{"compound": "hexagonal cobalt", "space_group": "P6₃/mmc", "system": "uniaxial tension along [0001] superimposed on a constant hydrostatic pressure of 4 GPa, other stress components relaxed, stress and strain relative to the hydrostatic state", "method": "DFT (PBEsol)", "remark": "past the first instability in PBEsol", "minimum Co–Co distance at maximum stress among atoms that are neighbors in the unstrained crystal [Å]": 2.36, "d_max(Co–Co) at peak stress over the neighbour pairs of the undeformed lattice [Å]": 2.86}